DFT-r2SCAN predicts that Ag segregated at the Σ3 (112)[1$\bar{1}$0] symmetric tilt grain boundary in fcc Ir (Ir substitutional site, 3.7 Å off the boundary plane, 1 solute/0.72 nm²) (remark: this method missed its lab check) has a dopant or impurity segregation energy, bulk Ir substitutional site as zero (negative if trapped) of -0.21 eV.